{"compound": "amorphous SiO2 with 4.1 OH per nm²", "system": "reaction O-H* + Ru(PhEt)(Et-chd) → O-Ru(PhEt)(Et-chd·H)* (Ru(PhEt)(Et-chd) = (1-ethyl-1,4-cyclohexadiene)(ethylbenzene)ruthenium) at a full inhibitor layer of bis(dimethylamino)dimethylsilane (bound by SiMe2(NMe2)2 + H* → SiC4H12N* + C2H7N; 2.1 per nm²), less one molecule per cell,, 1.45 nm² cell, gas at 10 Pa", "method": "transition-state theory on r2SCAN+rVV10", "remark": "not checked against measurements; a spectator ligand has slipped on or left its metal; one patch of a glass that a learned potential made; the reference layer relaxed to a lower form; the slab has a lower form; with estimated vibrations", "Arrhenius activation energy for reaction from the adsorbed state (250 °C) [eV]": 1.83, "log10 of the pre-exponential factor for the reaction from the adsorbed state in s⁻¹ at 250 °C": 13.0, "decadic logarithm of the rate coefficient in s⁻¹ for reaction out of the adsorbed state at 250 °C": -4.7, "log10(k_−1/s⁻¹) for the reverse step at 250 °C": 5.7, "log₁₀ of the forward reaction rate per surface site (s⁻¹) at 250 °C, back reaction ignored": -10.7}
{"compound": "bare Cu(111) surface", "system": "reaction [C6H6N]* + HfCp2Cl2 → Cl* + [C6H6N]Hf(C5H5)2Cl (HfCp2Cl2 = dichlorobis(cyclopentadienyl)hafnium) at a full inhibitor layer of aniline (bound by aniline → C6H6N* + ½ H2; 5.4 per nm²), 1.48 nm² cell, gas at 10 Pa", "method": "transition-state theory on optB88-vdW//r2SCAN+rVV10", "remark": "not checked against measurements; a higher saddle may lie on the way; a surface atom is drawn up, over an unknown barrier; an inhibitor lifts off the surface, over an unknown barrier; an unconfirmed saddle; with estimated vibrations", "Arrhenius activation energy for reaction from the adsorbed state (250 °C) [eV]": 1.63, "decadic logarithm of the rate coefficient in s⁻¹ for reaction out of the adsorbed state at 250 °C": -3.1, "log10(k_−1/s⁻¹) for the reverse step at 250 °C": 2.9, "log10 of the reactive sticking probability at 250 °C": -15.9}
{"compound": "bare Ru(0001) surface", "system": "reaction SiMe2(NMe2)2 → C6H17N2Si* + H* (by C-H scission; SiMe2(NMe2)2 = bis(dimethylamino)dimethylsilane), 1.01 nm² cell, gas at 10 Pa", "method": "transition-state theory on rev-vdW-DF2//r2SCAN+rVV10", "remark": "this method missed its lab check on sticking probabilities", "Arrhenius activation energy for reaction from the adsorbed state (250 °C) [eV]": 0.14, "decadic logarithm of the rate coefficient in s⁻¹ for reaction out of the adsorbed state at 250 °C": 10.9, "log10(k_−1/s⁻¹) for the reverse step at 250 °C": 5.0, "log10 of the reactive sticking probability at 250 °C": 0.0}
{"compound": "amorphous Si3N4, surface groups: 4.3 NH2/nm² + 4.3 NH/nm²", "system": "reaction C6H4N3* + H2 → benzotriazole + H* at a full inhibitor layer of benzotriazole (bound by benzotriazole + NH2* → C6H4N3* + NH3; 3.4 per nm²), 1.16 nm² cell, gas at 10 Pa", "method": "transition-state theory on optB88-vdW//r2SCAN+rVV10", "remark": "r2SCAN+rVV10 missed its lab check on layers' densities and losses; its edge-sharing tetrahedra may be unusually reactive; one patch of a glass that a learned potential made; the slab has a lower form", "Arrhenius activation energy for reaction from the adsorbed state (250 °C) [eV]": 2.45, "decadic logarithm of the rate coefficient in s⁻¹ for reaction out of the adsorbed state at 250 °C": -13.5, "log10(k_−1/s⁻¹) for the reverse step at 250 °C": -6.6, "Arrhenius activation energy for desorption of the gaseous product at 250 °C [eV]": 1.06, "log10 of the rate coefficient for desorption of the gaseous product in s⁻¹ at 250 °C": 7.5, "log10 of the reactive sticking probability at 250 °C": -25.4}
{"compound": "amorphous Al2O3 film surface with an areal OH density of 7.2/nm²", "system": "reaction [C6H5O]* + MoCl5 → Cl* + [C6H5O]MoCl4 at a full inhibitor layer of phenol (bound by phenol + OH* → C6H5O* + H2O; 3.6 per nm²), less one molecule per cell,, 1.11 nm² cell, gas at 10 Pa", "method": "transition-state theory on r2SCAN+rVV10", "remark": "not checked against measurements; from a constrained structure, not a true saddle; one patch of a glass that a learned potential made; the products lie above the transition state; the slab has a lower form; with estimated vibrations", "Arrhenius activation energy for reaction from the adsorbed state (400 °C) [eV]": 1.04, "log10 of the pre-exponential factor for the reaction from the adsorbed state in s⁻¹ at 400 °C": 13.2, "decadic logarithm of the rate coefficient in s⁻¹ for reaction out of the adsorbed state at 400 °C": 5.4, "log10 of the reactive sticking probability at 400 °C": -2.4}
{"compound": "bare (100) face of TiN", "system": "reaction Ru(dmbd)(CO)3 → Ru(dmbd)(CO)2* + CO* (Ru(dmbd)(CO)3 = tricarbonyl(2,3-dimethylbutadiene)ruthenium) at a full inhibitor layer of butylphosphonic acid (bound by BuPO3H2 → PC4H10O3* + ½ H2; 5.6 per nm²), less one molecule per cell,, 1.78 nm² cell, gas at 10 Pa", "method": "transition-state theory on optB88-vdW//r2SCAN+rVV10", "remark": "not checked against measurements; from a constrained structure, not a true saddle; its electronic state is in doubt; with estimated vibrations", "Arrhenius activation energy for reaction from the adsorbed state (250 °C) [eV]": 4.53, "decadic logarithm of the rate coefficient in s⁻¹ for reaction out of the adsorbed state at 250 °C": -31.8}
{"compound": "bare Mo(110) surface", "system": "reaction MoO2Cl2 → MoOCl2* + O* at a full inhibitor layer of methanesulfonic acid (bound by MeSO3H → CH3SO3* + ½ H2; 5.9 per nm²), 1.54 nm² cell, gas at 10 Pa", "method": "transition-state theory on optB88-vdW//r2SCAN+rVV10", "remark": "not checked against measurements; an inhibitor lifts off the surface, over an unknown barrier; from a constrained structure, not a true saddle; includes a rearrangement of the surface; the inhibitors move aside, over an unknown barrier; the top may be a constrained point on the way into the layer; with estimated vibrations", "Arrhenius activation energy for reaction from the adsorbed state (400 °C) [eV]": 1.50, "decadic logarithm of the rate coefficient in s⁻¹ for reaction out of the adsorbed state at 400 °C": 2.3, "log10(k_−1/s⁻¹) for the reverse step at 400 °C": 6.5, "log₁₀ of the forward reaction rate per surface site (s⁻¹) at 400 °C, back reaction ignored": -5.9}
{"compound": "hydroxylated m-ZrO2(-111), bridging OH coverage 4.5 nm⁻²", "system": "reaction O-H* + SiMe2(NMe2)2 → O-SiMe2(NMe2)* + HNMe2 (SiMe2(NMe2)2 = bis(dimethylamino)dimethylsilane), 1.33 nm² cell, gas at 10 Pa", "method": "transition-state theory on optB88-vdW//r2SCAN+rVV10", "remark": "r2SCAN+rVV10 missed its lab check on sticking probabilities; includes a rearrangement of the surface", "Arrhenius activation energy for reaction from the adsorbed state (250 °C) [eV]": 0.87, "decadic logarithm of the rate coefficient in s⁻¹ for reaction out of the adsorbed state at 250 °C": 5.2}
{"compound": "amorphous Ta2O5 film surface with an areal OH density of 4.7/nm²", "system": "reaction O-H* + HfCp(OMe)3 → O-Hf(C5H5)(OMe)2* + MeOH (HfCp(OMe)3 = (cyclopentadienyl)trimethoxohafnium), 1.27 nm² cell, gas at 10 Pa", "method": "transition-state theory on HSE06-D3(BJ)//r2SCAN+rVV10", "remark": "r2SCAN+rVV10 missed its lab check on sticking probabilities; includes a rearrangement of the surface; one patch of a glass that a learned potential made; the slab has a lower form; with estimated vibrations", "Arrhenius activation energy for reaction from the adsorbed state (250 °C) [eV]": 0.57, "decadic logarithm of the rate coefficient in s⁻¹ for reaction out of the adsorbed state at 250 °C": 8.7}
{"compound": "bare W(110) surface", "system": "reaction Ru(tmm)(CO)3 → Ru(tmm)(CO)2* + CO* (Ru(tmm)(CO)3 = tricarbonyl(trimethylenemethane)ruthenium) at a full inhibitor layer of butanethiol (bound by BuSH → C4H9* + S* + ½ H2; 2.7 per nm²), less one molecule per cell,, 1.48 nm² cell, gas at 10 Pa", "method": "transition-state theory on optB88-vdW//r2SCAN+rVV10", "remark": "not checked against measurements; an unconfirmed saddle; the inhibitors move aside, over an unknown barrier; with estimated vibrations", "Arrhenius activation energy for reaction from the adsorbed state (250 °C) [eV]": 0.99, "decadic logarithm of the rate coefficient in s⁻¹ for reaction out of the adsorbed state at 250 °C": 3.5, "log10(k_−1/s⁻¹) for the reverse step at 250 °C": 5.4, "log₁₀ of the forward reaction rate per surface site (s⁻¹) at 250 °C, back reaction ignored": 3.4}
{"compound": "amorphous HfO2 with 6.7 OH per nm²", "system": "reaction [C6H13S]* + HfCp(NMe2)3 → NMe2* + [C6H13S]Hf(C5H5)(NMe2)2 (HfCp(NMe2)3 = (cyclopentadienyl)tris(dimethylamido)hafnium) at a full inhibitor layer of hexanethiol (bound by HexSH + OH* → C6H13S* + H2O; 4.2 per nm²), 1.19 nm² cell, gas at 10 Pa", "method": "transition-state theory on optB88-vdW//r2SCAN+rVV10", "remark": "not checked against measurements; a higher saddle may lie on the way; from a constrained structure, not a true saddle; one patch of a glass that a learned potential made; with estimated vibrations", "Arrhenius activation energy for reaction from the adsorbed state (250 °C) [eV]": 2.82, "decadic logarithm of the rate coefficient in s⁻¹ for reaction out of the adsorbed state at 250 °C": -19.0, "log10 of the reactive sticking probability at 250 °C": -29.9}